Simulation summary

r2SCAN+rVV10 run on S5Ta2 in #65 (remark: doubtful: it includes the strain energy of another functional's geometry) finished: energy of formation = -0.80 eV/atom
revPBE+D3(BJ) run on ordered Sn0.5Ge0.5O2 in #31, uniaxially strained by +4.5% along [100] finished: calculated band gap = 0.72 eV